Q: What does optPBE-vdW give for a (110) slab of MgY2Sc [No. 123] (d_slab = 9.9 Å)?
A: The DOS within ~0.2 eV of EF is 1.830 states/eV per atom.

Q: What does HSE06 hybrid DFT give for Fr4TlBr5 [I4] (remark: doubtful)?
A: The average electron effective mass is 1.01 m0.

Q: What does HSE06 hybrid DFT give for a (100) slab of KNa2CrO4 [No. 121] (d_slab = 5.7 Å)?
A: The theoretical E_gap is 2.6 eV.

Task: estimate the DFT-LDA result for ZrGeSeTe3 [No. 36].
Answer: harmonic mean of the directional hole effective masses 0.705 m0

Task: estimate the DFT (PBEsol) result for Mo_{As} in Cu3AsS4 [No. 215] (1 of 4 replaced).
Answer: DOS within ~0.4 eV of EF 0.332 states/eV per atom

Task: estimate the TPSS result for Hf_{Zr} (site 1 of 2) in Zr2NbMo3N6 [No. 149] (1 of 6 replaced) (remark: doubtful: it includes the strain energy of another functional's geometry).
Answer: energy of substitution -0.1 eV

Task: estimate the vdW-DF-C09 result for ZnIn2Se2S2 [No. 35].
Answer: theoretical E_gap 1.0 eV

Task: estimate the MS1 result for CaFeCoC2 [I-4m2] (remark: doubtful: it includes the strain energy of another functional's geometry).
Answer: formation energy from the elements 0.0 eV atom⁻¹